Computed values

## Na2Cd2O3 (P2_1/c)
DFT (r2SCAN) results
hole effective mass along the b axis: 0.48 m0
hole effective mass mh* at 8° from the (100) normal: 1.1 m0
valence-band hole effective mass at an angle of 8° to c: 4.7 m0

## AlGeP (P3m1)
DFT (r2SCAN) results
hole effective mass in the ab plane: 0.27 m0
hole mass parallel to the c-axis: 5.2 m0

## K6Si2O7 (P21/c)
DFT (r2SCAN) results
valence-band hole effective mass at an angle of 3° to c: 7.9 m0
hole effective mass along the b axis: 9.9 m0

## KSr2TaO5 (Immm)
DFT (r2SCAN) results
hole effective mass along the b axis: 1.4 m0
hole mass parallel to the c-axis: 12 m0
a-axis hole effective mass: 17 m0

## C10H10N2O6 (P21/c)
r2SCAN+rVV10 results
hole mass parallel to the c-axis: 1.8 m0
hole effective mass along the b axis: 4.5 m0

## CsAgZrS3 (P21/m)
r2SCAN+rVV10 results
hole effective mass along the b axis: 0.49 m0
[101] hole mass: 1.3 m0

## PaTiCl6 (C2/m)
r2SCAN+U+rVV10 results
[101] hole mass: 11 m0

## AgBi4F13 (I-4)
DFT (r2SCAN) results
hole mass parallel to the c-axis: 16 m0